Calculated properties

compound  symmetry  functional  result
FeSi-type AlPt  -  r2SCAN  ε_2^inter(3 eV) 15; ε_2^inter(5 eV) 7.1
intermetallic K2SrZnBi2  #26  r²SCAN+rVV10  ε_2^inter(0.5 eV) 2.8; ε_2^inter(0.75 eV) 3.0; ε_2^inter(1 eV) 3.3; ε_2^inter(1.25 eV) 3.7; ε_2^inter(1.5 eV) 4.4; ε_2^inter(2 eV) 13